Computed values

Within r2SCAN+rVV10, a slab model of the orthorhombic Pca21 HfO₂ (001) surface (free-standing, 6 cation layers) (polar axis along c, 1×2 supercell (52 Å²) with 2 OH⁻ adsorbed on the positive surface and 2 H⁺ on the negative surface, 1 Mg substituting for Hf and 1 oxygen vacancy, dopants in the outermost cation layer of the positive polar surface) (remark: not checked against measurements) is found to have a solution energy (taking up rock-salt MgO and giving off monoclinic HfO2) of 0.354 eV per Mg.